First-principles data

Q: What does r²SCAN+rVV10 give for a film of Ag(110) (Fm-3m) on Sr2Nb2O7(010) (Cmc21) (remark: this method failed a lab check: work of separation)?
A: The W_sep is 0.725 J/m^2.

Task: estimate the r²SCAN+rVV10 with HSE06 band edges result for the AlGaAs2(100) (P-4m2) [zincblende (110)]/LaSeF(10-12) (P63/mmc) interface, lattice match 2.
Answer: valence band step from LaSeF to AlGaAs2 1.22 eV and conduction band step from LaSeF to AlGaAs2 0.527 eV

Q: What does r²SCAN with HSE06 band edges give for the Er/SiGe(110) interface (remark: this method failed a lab check: a barrier's change between two contacts on one III–V crystal; this method failed a lab check: a barrier's change between two nitrides or other such compounds on Si or Ge; 4f levels left out)?
A: The n-SBH is 0.529 eV and the p-SBH is 0.505 eV.

Q: What does r²SCAN+rVV10 with HSE06 band edges give for Fm-3m CsF(110) on Pm-3m CsAu(110), fit 2?
A: The valence band step from CsAu to CsF is -4.06 eV and the conduction band step from CsAu to CsF is 2.21 eV.

Q: What does r²SCAN+rVV10 with HSE06 band edges give for the LaYO3(100) (Pnma)/SiS2(010) (Ibam) interface?
A: The valence band step from SiS2 to LaYO3 is 0.522 eV and the conduction band step from SiS2 to LaYO3 is 3.00 eV.

Task: estimate the r²SCAN+rVV10 with HSE06 band edges result for the OsP2(101) (Pnnm)/InP(100) (F-43m) interface.
Answer: valence band step from InP to OsP2 0.294 eV and conduction band step from InP to OsP2 0.289 eV

Task: estimate the r²SCAN+rVV10 with HSE06 band edges result for the SrTiO3(100) (Pm-3m)/BaMoO4(001) (I41/a) interface.
Answer: valence band step from BaMoO4 to SrTiO3 1.60 eV and conduction band step from BaMoO4 to SrTiO3 -0.590 eV

Task: estimate the r²SCAN+rVV10 result for a film of YPt3(100) (Pm-3m) on MgB4(101) (Pnma) (remark: this method failed a lab check: work of separation).
Answer: W_sep 3.31 J/m^2

Q: What does r²SCAN with HSE06 band edges give for Al2O3 with a Nb overlayer (remark: a learned potential made the glass; doubtful)?
A: The p-SBH is 4.45 eV.

Q: What does r²SCAN give for Rb2Se2O7 (C2/c)?
A: The atomic volume is 18 Å^3/atom.

Q: What does r²SCAN+rVV10 with HSE06 band edges give for F-43m CdSe(111)A on R-3m Cs2O(0001)?
A: The valence band step from Cs2O to CdSe is -1.49 eV and the conduction band step from Cs2O to CdSe is -2.36 eV.

Q: What does r²SCAN+rVV10 give for a film of LuPd(100) (Pm-3m) on BN(110) (F-43m)?
A: The closest atomic contact across the interface is 2.19 angstrom and the interface dipole is -1.10 eV.